{"formula": "NaPdTl2F6", "sg": "I4/mmm", "xc": "PBEsol", "formation energy per atom [eV/atom]": -1.73}
{"formula": "KLaSn2O6", "sg": "P4/mmm", "xc": "SCAN", "formation energy per atom [eV/atom]": -2.44}
{"formula": "Bi7PS12", "sg": "Pm", "xc": "SevenNet-0+D3(BJ) (machine-learned potential)", "formation energy per atom [eV/atom]": -0.44}
{"formula": "Ba5N2SeS", "sg": "Cm", "xc": "PBEsol", "remark": "doubtful: two programs disagree under PBEsol", "formation energy per atom [eV/atom]": -1.18}
{"formula": "VSnTiS6", "sg": "Cm", "xc": "rev-vdW-DF2", "formation energy per atom [eV/atom]": -0.94}
{"formula": "Mo3Cr5", "sg": "P4/mmm", "xc": "HSE06", "remark": "doubtful: it includes the strain energy of another functional's geometry", "formation energy per atom [eV/atom]": 0.73}
{"formula": "Ca5Au4Mg", "sg": "P4/mmm", "xc": "SevenNet-0 (machine-learned potential)", "formation energy per atom [eV/atom]": -0.68}
{"formula": "C13H10N4Te5", "sg": "C2", "xc": "r2SCAN+D3(BJ)", "formation energy per atom [eV/atom]": 0.14}
{"formula": "NbCu", "sg": "P4/nmm", "xc": "RPA@r2SCAN", "formation energy per atom [eV/atom]": 0.14}
{"formula": "Ge4SSeTe2", "sg": "C2/m", "xc": "AM05", "formation energy per atom [eV/atom]": -0.18}
{"formula": "MgAg2TeSe4", "sg": "Imma", "case": "Imma ordering, 62% unlike pairs", "xc": "PBEsol", "formation energy per atom [eV/atom]": -0.32}
{"formula": "W3Se2Te4", "sg": "P-6m2", "xc": "r2SCAN+rVV10", "formation energy per atom [eV/atom]": -0.21}
{"formula": "Na2YAsO4", "sg": "P2/m", "xc": "HSE06", "remark": "doubtful: it includes the strain energy of another functional's geometry", "formation energy per atom [eV/atom]": -1.99}
{"formula": "KMn2Cl7", "sg": "Cmmm", "xc": "TM", "remark": "not the ground state; doubtful: it includes the strain energy of another functional's geometry", "formation energy per atom [eV/atom]": -1.22}
{"formula": "Fe2Pt3Cu2", "sg": "C2/m", "xc": "PBEsol", "formation energy per atom [eV/atom]": -0.10}
{"formula": "V2Mo2O7", "sg": "C2/m", "xc": "r²SCAN", "formation energy per atom [eV/atom]": -2.23}
{"formula": "In2SnS5", "sg": "P1", "xc": "SCAN", "remark": "doubtful: it includes the strain energy of another functional's geometry", "formation energy per atom [eV/atom]": -0.50}
{"formula": "RhNi3", "sg": "Pmmn", "xc": "MS-B86bl", "remark": "doubtful: it includes the strain energy of another functional's geometry", "formation energy per atom [eV/atom]": 0.05}
{"formula": "HfFeSi", "sg": "P4/nmm", "xc": "PBEsol", "formation energy per atom [eV/atom]": -0.78}
{"formula": "TiAgAl", "sg": "P6_3/mmc", "xc": "optB88-vdW", "formation energy per atom [eV/atom]": -0.17}
{"formula": "AuCuSnTe3", "sg": "P2_1/m", "xc": "PET-OMAD-S (machine-learned potential)", "formation energy per atom [eV/atom]": -0.08}
{"formula": "TaHf2Se6", "sg": "C2/m", "xc": "PBEsol", "remark": "doubtful: it includes the strain energy of another functional's geometry", "formation energy per atom [eV/atom]": -1.14}
{"formula": "Sr2Mo3O8", "sg": "C2/m", "xc": "PBEsol", "formation energy per atom [eV/atom]": -2.36}
{"formula": "Ti3PbO", "sg": "Pm-3m", "xc": "TM", "formation energy per atom [eV/atom]": -1.08}